First-principles data

trigonal CrMo7N8 in #156, F_{N} defect (site 4 of 4), dopant: F, 12.5%
functional: r²SCAN
DOS near EF (about ±0.4 eV): 0.428 states/eV per atom

trigonal In3Pd2 in #164, Pb_{In} defect (6-fold site), dopant: Pb, 5.56%
functional: WC
DOS near EF (about ±0.4 eV): 0.302 states/eV per atom

rhombohedral H3SeBr in #160
functional: rev-vdW-DF2
remark: doubtful: it relaxed to a cell whose proportions differ from the given one's by over 8%
G_VRH: 8.19 GPa
isotropic Young's modulus in the Voigt–Reuss–Hill (VRH) scheme: 21.09 GPa
elastic modulus C11: 39.08 GPa
elastic modulus C12: 13.80 GPa
elastic modulus C13: 12.54 GPa
elastic modulus C33: 14.33 GPa

trigonal ordered Hf0.5Ti0.5S0.25Se1.75 in #156
functional: AM05
remark: doubtful: it includes the strain energy of another functional's geometry
E_form: -1.22 eV per atom

monoclinic Bi2Sr2O2S3 in #12
functional: r²SCAN
calculated VBM–CBM gap: 1.79 eV

Sr2PtZn7 in P-4m2
functional: TASK
DOS near EF (about ±0.4 eV): 0.399 states/eV per atom

Ag7Cu in P4/mmm, (110) surface, 8.1 Å film
functional: r²SCAN
surface energy σ: 1.07 J/m2

monoclinic ordered Al2Te1.5S0.5Se in #8
functional: PET-MAD-S 1.6 (machine-learned potential)
E_form: -0.78 eV per atom

hexagonal SnNi2Zr(11-20) in #194, t_film = 10.6 Å
functional: HSE
electron work function: 4.41 eV

rhombohedral Ti2WZr2C5 in #160, Ta_{Zr} defect (site 1 of 2), on 1 of 8 sublattice sites
functional: OFR2
DOS near EF (about ±0.4 eV): 0.268 states/eV per atom

hexagonal CoO(11-20) in #186, t_film = 8.6 Å
functional: GGA-PBEsol
remark: not the ground state
magnetization M: 0.83 μB per atom

cubic AlPt7 in #225, Hg_{Al} defect, on 1 of 4 sublattice sites
functional: LDA
DOS near EF (about ±0.4 eV): 1.006 states/eV per atom